With PBEsol, we obtain for TaAuAl (space group P-62m) (remark: without LO-TO splitting) a highest phonon wavenumber at q = 0 (without LO–TO splitting) of 290 cm^-1.
With PET-OMAD-S (machine-learned potential), we obtain for MgZnGe (space group F-43m) (remark: without LO-TO splitting) a highest phonon wavenumber at q = 0 (without LO–TO splitting) of 229 cm^-1.
Calculations on Ti2CSi MAX phase (+0.5% equibiaxial strain in (0001)) with r²SCAN (remark: without LO-TO splitting) yield a highest phonon wavenumber at q = 0 (without LO–TO splitting) of 624 cm^-1.
With MACE-MPA-0 (machine-learned potential), we obtain for V2Fe (space group Cmcm) (remark: without LO-TO splitting) a highest phonon wavenumber at q = 0 (without LO–TO splitting) of 253 cm^-1.